DFT results

Formula, Space group, Functional, Volume [Å³/atom]
orthorhombic V3SiB4, #47, GGA-PBE, 9.0